Computed values

[DFT-HSE06] C1 N6 O1 (Pnma, No. 62): computed band gap = 4.94 eV
[r2SCAN+rVV10] F3 N3 S3 (R3̄, No. 148), (101̄1) surface plane: surface energy γ = 0.18 J/m2
[DFT-HSE06] Sr3Nd4O9 (Cc): average volume per atom = 15.5 Å^3/atom
[r2SCAN+rVV10] O5 Sc2 Sr2 (Ima2, No. 46), (011) surface plane (remark: may be polar): surface energy γ = 1.45 J/m2
[DFT-r2SCAN] Cu2CdSiSe4 (Pmn21): ρ = 5.40 g cm⁻³, energy above the convex hull of competing phases = -2 meV per atom, cohesive energy Ec = 3.43 eV/atom
[DFT-r2SCAN] B1 Ce1 Pt4 (P6/mmm, No. 191), (101̄2) surface plane: WF = 4.39 eV
[DFT-r2SCAN] Br3 Na1 Sr1 (Cmcm, No. 63): formation energy per atom = -2.17 eV/atom
[r2SCAN+rVV10] Na2 Se3 Sn1 (P2₁/c, No. 14): net magnetic moment μ = 0.00 Bohr magnetons per atom